1. TiRhSi [Pnma], structure optimized with r2SCAN, axes chosen so that c > a > b: r2SCAN + spin-orbit coupling ballistic conductance per area (across the (001) plane) 0.509 ×10¹⁵ S/m², ballistic conductance per area (across the (100) plane) 0.390 ×10¹⁵ S/m², ballistic conductance per area (across the (010) plane) 0.497 ×10¹⁵ S/m², ballistic conductance per area (across the (110) plane) 0.462 ×10¹⁵ S/m², ballistic conductance per area (across the (101) plane) 0.467 ×10¹⁵ S/m², ballistic conductance per area (across the (011) plane) 0.506 ×10¹⁵ S/m²
2. hexagonal MoP, geometry optimized at the r²SCAN level: DFT-PBEsol ballistic conductance per area (across the (0001) plane) 0.754 ×10¹⁵ S/m², ballistic conductance per area (across the (10-10) plane) 0.612 ×10¹⁵ S/m², ballistic conductance per area (across the (11-20) plane) 0.620 ×10¹⁵ S/m², ballistic conductance per area (across the (10-11) plane) 0.701 ×10¹⁵ S/m²
3. CaPdCd2 [Pnma], at the r2SCAN equilibrium geometry, lattice constants ordered c < a < b: DFT-PBEsol ballistic conductance per area (across the (111) plane) 0.454 ×10¹⁵ S/m²
4. Mo2RuB2 [Pnnm], at the r2SCAN equilibrium geometry, lattice constants ordered c < a < b: r2SCAN + spin-orbit coupling ballistic conductance per area (across the (001) plane) 0.745 ×10¹⁵ S/m², ballistic conductance per area (across the (100) plane) 0.417 ×10¹⁵ S/m², ballistic conductance per area (across the (010) plane) 0.577 ×10¹⁵ S/m², ballistic conductance per area (across the (110) plane) 0.498 ×10¹⁵ S/m², ballistic conductance per area (across the (101) plane) 0.697 ×10¹⁵ S/m², ballistic conductance per area (across the (011) plane) 0.728 ×10¹⁵ S/m²
5. Ca2MgPt2 [Immm], r2SCAN structure, axes a < b < c: DFT-r2SCAN ballistic conductance per area (across the (001) plane) 0.382 ×10¹⁵ S/m², ballistic conductance per area (across the (100) plane) 0.523 ×10¹⁵ S/m², ballistic conductance per area (across the (010) plane) 0.558 ×10¹⁵ S/m², ballistic conductance per area (across the (110) plane) 0.547 ×10¹⁵ S/m², ballistic conductance per area (across the (101) plane) 0.524 ×10¹⁵ S/m², ballistic conductance per area (across the (011) plane) 0.527 ×10¹⁵ S/m²
6. Cs2Cu5Se4 [Cmcm], DFT-r2SCAN optimised structure, a0 < c0 < b0: DFT-PBEsol ballistic conductance per area (across the (111) plane) 0.259 ×10¹⁵ S/m²
7. ordered PtCd0.5Zn0.5 [P4/mmm]: r2SCAN + spin-orbit coupling (remark: not checked against measurements) ballistic conductance per area (across the (001) plane) 0.700 ×10¹⁵ S/m², ballistic conductance per area (across the (100) plane) 0.621 ×10¹⁵ S/m², ballistic conductance per area (across the (110) plane) 0.558 ×10¹⁵ S/m², ballistic conductance per area (across the (101) plane) 0.607 ×10¹⁵ S/m², ballistic conductance per area (across the (111) plane) 0.578 ×10¹⁵ S/m², ballistic conductance per area (mean over all planes) 0.620 ×10¹⁵ S/m²
8. Li7Ge2 [Cmmm], r2SCAN structure, axes c < a < b: DFT-r2SCAN ballistic conductance per area (across the (111) plane) 0.204 ×10¹⁵ S/m²